Simulation summary

## AlTe [P-3m1]
HSE06+D3 results
mean atomic volume: 31.8 A^3/atom

## cinnabar-type HgO, +0.8% strain applied along the [0001] axis
rVV10 results
remark: without LO-TO splitting
ω_max(Γ): 529 cm-1

## Pt2Ge [P-62m], keeping the Ni2Ge lattice
r2SCAN results
nearest-neighbor distance averaged over all atoms: 2.366 Å
d_avg (Pt site to first-shell neighbours): 2.605 Å

## CaAlYZn [P4mm]
r2SCAN results
ρ0λ within the basal plane: 16.12 10⁻¹⁶ Ω m²
ρ0λ along c: 25.33 10⁻¹⁶ Ω m²

## Yb6LuScO2 [Fm-3m]
rMS-RPBEl results
mean atomic volume: 24.0 A^3/atom

## CaRh3Ga2 [P6/mmm]
r2SCAN results
electrical resistivity at 300 K: 19.1 μΩ-cm

## Ba4Cd2BiAs3 [Cm]
HSE06 results
mean atomic volume: 34.6 A^3/atom

## PbZn3Se4 [R3m]
HISS+SOC results
electron band mass: 0.65 m₀

## Ti3Fe2Zn [P4/mmm], external pressure of 7.5 GPa
SevenNet-l3i5 (machine-learned potential) results
min. optical phonon freq. at Γ (imag. as negative): 104.5 cm-1

## B4N3P [Pm]
PET-MAD-S 1.6+D3(BJ) (machine-learned potential) results
θD from elastic constants: 1459 K

## LiBa2AgAs2 [P-6m2]
PBEsol results
computed direct gap Eg,dir: 0.475 eV

## ZnGa7 [Fm-3m]
PBEsol results
formation energy per atom: 0.03 eV atom⁻¹